O vacancy near the interface of HfO2/SiO2 on the Si(001) substrate, 2.1 Å into the amorphous SiO2 from interface 3, the second interface of SiO2 with HfO2, total charge 0, reaction: Si-Si + H2 → Si-H + H-Si by HSE06 + transition-state theory with a kT/h prefactor (remark: one path at one site in one model; may include a change elsewhere in the stack; not checked against measurements) -> log10 of the forward rate constant (s⁻¹) from the ZPE-corrected barrier at 125 °C -11.4, log10 of the forward rate constant (s⁻¹) from the ZPE-corrected barrier at 400 °C -1.2, base-10 logarithm of the reverse rate constant (s⁻¹) including zero-point energy at 125 °C -29.9, base-10 logarithm of the reverse rate constant (s⁻¹) including zero-point energy at 400 °C -12.2
near-interface regular Si-Si bond in SiO2 on Si(001), 0.2 Å into the amorphous SiO2 from interface 2, total charge +1, reaction: Si-H-Si → Si-Si + H on a nearby anion by HSE06 + transition-state theory with a kT/h prefactor (remark: one path at one site in one model; not checked against measurements) -> log10 of the forward rate constant (s⁻¹) from the ZPE-corrected barrier at 125 °C -6.2, log10 of the forward rate constant (s⁻¹) from the ZPE-corrected barrier at 400 °C 1.8
oxygen vacancy near the interface of silicon (001) with Si4O5N2, 0.3 Å into the amorphous Si4O5N2 from interface 1, total charge 0, reaction: Si-Si + H2 → Si-H + H-Si by HISS + transition-state theory with a kT/h prefactor (remark: one path at one site in one model; not checked against measurements) -> log10 of the forward rate constant (s⁻¹) from the ZPE-corrected barrier at 125 °C -5.9, log10 of the forward rate constant (s⁻¹) from the ZPE-corrected barrier at 400 °C 2.0, base-10 logarithm of the reverse rate constant (s⁻¹) including zero-point energy at 125 °C -18.0, base-10 logarithm of the reverse rate constant (s⁻¹) including zero-point energy at 400 °C -5.1
a Ge dangling bond (backed by three Ge) near the interface of GeO2 on Ge(001), 0.9 Å into the Ge from interface 1, total charge 0, reaction: Ge• + HF → Ge-F + H by RPBE + transition-state theory with a kT/h prefactor (remark: one path at one site in one model; a route with other bond changes is lower; may include a change elsewhere in the stack; not checked against measurements) -> log10 of the forward rate constant (s⁻¹) from the ZPE-corrected barrier at 125 °C -9.3, log10 of the forward rate constant (s⁻¹) from the ZPE-corrected barrier at 400 °C 0.0
C dangling bond (backed by three Si, a C adatom over a second-layer C) near the interface of SiO2 on the polar faces of 4H-SiC, 0.5 Å into the amorphous SiO2 from interface 1, the Si face, (0001), of 4H-SiC against SiO2, total charge 0, reaction: C• + H2 → C-H + H by HSE06 + transition-state theory with a kT/h prefactor (remark: one path at one site in one model; the released atom ends up bonded, not free; this method missed its lab check) -> log10 of the forward rate constant (s⁻¹) from the ZPE-corrected barrier at 125 °C 7.2, log10 of the forward rate constant (s⁻¹) from the ZPE-corrected barrier at 400 °C 9.8, base-10 logarithm of the reverse rate constant (s⁻¹) including zero-point energy at 125 °C -18.5, base-10 logarithm of the reverse rate constant (s⁻¹) including zero-point energy at 400 °C -5.4
near-interfacial V_O in an amorphous HfO2/InGaZn4O7 bilayer, both layers amorphous, 6.6 Å into the amorphous InGaZn4O7 from interface 2, total charge +1, reaction: H in the O vacancy → the vacancy + H on a nearby anion by r2SCAN + transition-state theory with a kT/h prefactor (remark: one path at one site in one model; an end point may not be fully relaxed; the path dips below its start; not checked against measurements) -> log10 of the forward rate constant (s⁻¹) from the ZPE-corrected barrier at 125 °C -2.4, log10 of the forward rate constant (s⁻¹) from the ZPE-corrected barrier at 400 °C 4.1
regular O atom near the interface of amorphous Al2O3 on ZnO(11-20), 2.3 Å into the amorphous Al2O3 from interface 2, total charge +1, reaction: O-H → H on another O, sought towards the channel's middle by r2SCAN + transition-state theory with a kT/h prefactor (remark: one path at one site in one model; an end point may not be fully relaxed; not checked against measurements) -> log10 of the forward rate constant (s⁻¹) from the ZPE-corrected barrier at 125 °C 6.9, log10 of the forward rate constant (s⁻¹) from the ZPE-corrected barrier at 400 °C 9.6, base-10 logarithm of the reverse rate constant (s⁻¹) including zero-point energy at 125 °C 4.6, base-10 logarithm of the reverse rate constant (s⁻¹) including zero-point energy at 400 °C 8.2
vacant O site near the boundary between Al2O3 and GaN(0001), 0.8 Å into the amorphous Al2O3 from interface 1, the Ga face, (0001), of GaN against Al2O3, total charge 0, reaction: the O vacancy + H2 → 2 H on its cations by HSE06 + transition-state theory with a kT/h prefactor (remark: one path at one site in one model; not checked against measurements) -> log10 of the forward rate constant (s⁻¹) from the ZPE-corrected barrier at 125 °C -1.7, log10 of the forward rate constant (s⁻¹) from the ZPE-corrected barrier at 400 °C 4.5, base-10 logarithm of the reverse rate constant (s⁻¹) including zero-point energy at 125 °C -13.2, base-10 logarithm of the reverse rate constant (s⁻¹) including zero-point energy at 400 °C -2.3
SiO2/Si0.75Ge0.25(001) strained to Si, Si dangling bond (backed by two Si and one Ge, a centre of the Pb family) near the interface, 0.9 Å into the Si0.75Ge0.25 from interface 1, total charge -1, reaction: Si-H + H in a bond of the channel → bare Si + H2 by r2SCAN + transition-state theory with a kT/h prefactor (remark: one path at one site in one model; the bonds that change differ from those named; the same calculation in HSE06 missed its lab check) -> log10 of the forward rate constant (s⁻¹) from the ZPE-corrected barrier at 125 °C 3.9, log10 of the forward rate constant (s⁻¹) from the ZPE-corrected barrier at 400 °C 7.8
a Si dangling bond (backed by two Si and one O) near the interface of HfO2 on Si(001), 0.4 Å into the Si from interface 1, the upper (001) face of Si against HfO2, total charge 0, reaction: Si• + H2 → Si-H + H by r2SCAN+rVV10 + transition-state theory with a kT/h prefactor (remark: one path at one site in one model; the released atom ends up bonded, not free; the same calculation in HSE06 missed its lab check) -> log10 of the forward rate constant (s⁻¹) from the ZPE-corrected barrier at 125 °C 5.6, log10 of the forward rate constant (s⁻¹) from the ZPE-corrected barrier at 400 °C 8.8
near-interfacial V_O in Si0.75Ge0.25(001)/SiO2/HfO2 (Si0.75Ge0.25 pseudomorphic to Si), 0.3 Å into the Si0.75Ge0.25 from interface 1, the upper (001) face of Si0.75Ge0.25 against SiO2, total charge +1, reaction: Si-H-Si → Si-Si + H on a nearby anion by r2SCAN + transition-state theory with a kT/h prefactor (remark: one path at one site in one model; not checked against measurements) -> log10 of the forward rate constant (s⁻¹) from the ZPE-corrected barrier at 125 °C -15.0, log10 of the forward rate constant (s⁻¹) from the ZPE-corrected barrier at 400 °C -3.3
an N dangling bond (backed by three Ga) near the interface of Si3N4 on the polar faces of GaN, 0.8 Å into the GaN from interface 2, the N face, (000-1), of GaN against Si3N4, total charge +1, reaction: N-H + H on an anion → bare N + H2 by HISS + transition-state theory with a kT/h prefactor (remark: one path at one site in one model; more than one step, with one saddle converged; a lower spin state wasn't relaxed; not checked against measurements) -> log10 of the forward rate constant (s⁻¹) from the ZPE-corrected barrier at 125 °C -60.5, log10 of the forward rate constant (s⁻¹) from the ZPE-corrected barrier at 400 °C -30.3
host O atom near the interface of a-Al2O3 on a-InGaZn4O7, 6.4 Å into the amorphous InGaZn4O7 from interface 1, total charge +1, reaction: O-H → H on another O, sought towards the channel's middle by HSE06 + transition-state theory with a kT/h prefactor (remark: one path at one site in one model; not checked against measurements) -> log10 of the forward rate constant (s⁻¹) from the ZPE-corrected barrier at 125 °C 7.4, log10 of the forward rate constant (s⁻¹) from the ZPE-corrected barrier at 400 °C 9.9
an O vacancy near the interface of amorphous SiO2 on amorphous InGaZnO4, 1.6 Å into the amorphous SiO2 from interface 1, total charge 0, reaction: the O vacancy + H2 → 2 H on its cations by HISS + transition-state theory with a kT/h prefactor (remark: one path at one site in one model; the bonds that change differ from those named; may include a change elsewhere in the stack; not checked against measurements) -> log10 of the forward rate constant (s⁻¹) from the ZPE-corrected barrier at 125 °C -12.3, log10 of the forward rate constant (s⁻¹) from the ZPE-corrected barrier at 400 °C -1.8, base-10 logarithm of the reverse rate constant (s⁻¹) including zero-point energy at 125 °C -18.4, base-10 logarithm of the reverse rate constant (s⁻¹) including zero-point energy at 400 °C -5.4
V_S near the interface of amorphous HfO2 deposited on monolayer WS2, 1.5 Å into the monolayer WS2 from interface 1, total charge 0, reaction: the S vacancy + H2 → 2 H on its cations by HSE06+D3(BJ) + transition-state theory with a kT/h prefactor (remark: one path at one site in one model; not checked against measurements) -> log10 of the forward rate constant (s⁻¹) from the ZPE-corrected barrier at 125 °C 5.5, log10 of the forward rate constant (s⁻¹) from the ZPE-corrected barrier at 400 °C 8.8, base-10 logarithm of the reverse rate constant (s⁻¹) including zero-point energy at 125 °C -2.5, base-10 logarithm of the reverse rate constant (s⁻¹) including zero-point energy at 400 °C 4.0
near-interfacial V_O in an amorphous ZrO2/SiO2 bilayer, both layers amorphous, 2.7 Å into the amorphous ZrO2 from interface 1, total charge +1, reaction: H in the O vacancy → the vacancy + H on a nearby anion by HISS + transition-state theory with a kT/h prefactor (remark: one path at one site in one model; not checked against measurements) -> log10 of the forward rate constant (s⁻¹) from the ZPE-corrected barrier at 125 °C -26.2, log10 of the forward rate constant (s⁻¹) from the ZPE-corrected barrier at 400 °C -10.0